At the r2SCAN+rVV10 level, Zn<sub>2</sub>F<sub>3</sub>I (#8) shows a formation energy from the elements of -2.0 eV atom⁻¹. According to PBEsol, Mg<sub>2</sub>CdZn<sub>2</sub>S<sub>5</sub> (magnesium cadmium zinc sulfide) (#119) has a formation energy from the elements of -1.0 eV atom⁻¹. According to HSE06, Na<sub>3</sub>AgCl<sub>3</sub>Br (#221) has a formation energy from the elements of -1.5 eV atom⁻¹. According to r2SCAN+D3(BJ), tetragonal potassium azide has a formation energy from the elements of -0.2 eV atom⁻¹. Experiment gives it a formation enthalpy of -0.33 kcal/mol.